First-principles data

With DFT (PBE), we obtain for a sheet of Sb3GaSe4Te2 (+6% biaxial strain in its plane) a lowest ω_opt(Γ) (< 0 if imaginary) of 26.13 cm-1.
With rev-vdW-DF2, we obtain for 1T-platinum ditelluride ((10-10) plane strained biaxially by -1%) a lowest ω_opt(Γ) (< 0 if imaginary) of 102.5 cm-1.
With PET-MAD-S 1.6+D3(BJ) (machine-learned potential), we obtain for InS (space group C2/m) a lowest ω_opt(Γ) (< 0 if imaginary) of 55.42 cm-1.
With rev-vdW-DF2, we obtain for a 2D form of WAsBr (both in-plane lattice constants changed by +0.5%) a lowest ω_opt(Γ) (< 0 if imaginary) of 133.6 cm-1.
With PET-OMat-S (machine-learned potential), we obtain for ordered WSi0.5Ge1.5 (space group Cm, no. 8) a lowest ω_opt(Γ) (< 0 if imaginary) of 10.62 cm-1.
Calculations on a 2D form of stannous sulfide with DFT-LDA yield a lowest ω_opt(Γ) (< 0 if imaginary) of 50.45 cm-1.
Calculations on K2NiF4-type calcium orthosilicate ((110) plane strained biaxially by -1%) with DFT (PBEsol) yield a lowest ω_opt(Γ) (< 0 if imaginary) of 193.6 cm-1, a direction-averaged optical dielectric constant of 3.787 and a polarization-averaged long-wavelength refractive index of 1.946. In experiments on unstrained Ca2SiO4 (larnite), the refractive index is 1.715 (at 589 nm, single tabulated value).
With DFT (PBE), we obtain for Ta2ZrN3 (space group P-62m, no. 189) a lowest ω_opt(Γ) (< 0 if imaginary) of 162.5 cm-1.
Calculations on Cu2O (space group Pn-3m) (+1.5% uniaxial strain along [111]) with DFT (PBEsol) yield a lowest ω_opt(Γ) (< 0 if imaginary) of 60.47 cm-1.
Calculations on MgNiTi4O8 (space group F-43m, no. 216) with PET-OMat-S (machine-learned potential) yield a lowest ω_opt(Γ) (< 0 if imaginary) of 130.8 cm-1.
With PBE+D3(BJ), we obtain for InBAsSb (space group R3m) a lowest ω_opt(Γ) (< 0 if imaginary) of 51.89 cm-1.
With GFN1-xTB (tight binding), we obtain for ordered Ga0.8Al0.2As (space group Cm, no. 8) a lowest ω_opt(Γ) (< 0 if imaginary) of 55.56 cm-1.
Calculations on ordered Mg0.5Zn0.5Se (space group P6_3mc, no. 186) ((0001) plane strained biaxially by +2.4%) with DFT (PBE) yield a lowest ω_opt(Γ) (< 0 if imaginary) of 38.36 cm-1.
With rev-vdW-DF2, we obtain for 1T-titanium(IV) selenide ((0001) plane strained biaxially by +0.8%) a lowest ω_opt(Γ) (< 0 if imaginary) of 138.1 cm-1.
With PW91, we obtain for a sheet of SnS2 (+1.5% biaxial strain in its plane) a lowest ω_opt(Γ) (< 0 if imaginary) of 189.9 cm-1.
With DFT (PBEsol), we obtain for MnVC2 (space group P-6m2, no. 187) a lowest ω_opt(Γ) (< 0 if imaginary) of 287.7 cm-1.